Formula	Space group	Functional	Formation energy [eV/atom]
PdPtCu4	Cmcm	DFT-r2SCAN	-0.14